Q: What does r²SCAN give for the (100) surface of K<sub>2</sub>CdSnS<sub>4</sub> [I-42m] (15.4 Å thick)?
A: The ionization energy is 6.3 eV.

Q: What does TPSS give for the (11-20) surface of Al<sub>2</sub>BP<sub>2</sub>As [P3m1] (9.2 Å thick)?
A: The ionization energy is 5.1 eV.

Q: What does LDA give for the (100) surface of Si2GeSn [Ama2] (8.0 Å film, hydrogen-capped)?
A: The ionization energy is 4.5 eV.

Task: estimate the HSE12 result for a (010) film of Ca2PbSnO6 (about 12 Å thick (on the ordered crystal's own axes), with Se for the outermost O).
Answer: ionization energy 7.3 eV

Q: What does HLE17 give for a (10-10) thin film of Na<sub>3</sub>Ba<sub>3</sub>As<sub>2</sub>Bi (thickness t ≈ 7 Å (ordered-cell indices), Sr substitution at the outermost Ba sites)?
A: The ionization energy is 3.0 eV.

Task: estimate the r2SCAN+D3(BJ) result for a sheet of InS [R-3m] (4 layers).
Answer: ionization energy 6.1 eV

Q: What does r²SCAN give for the (110) surface of ordered Rb<sub>0.5</sub>K<sub>0.5</sub>Br<sub>0.5</sub>I<sub>0.5</sub> [P4/mmm] (3.5 Å thick)?
A: The ionization energy is 5.9 eV.

Task: estimate the LDA result for the (100) surface of MgZn<sub>2</sub>SSe<sub>2</sub> [I-4m2] (9.9 Å thick).
Answer: ionization energy 6.1 eV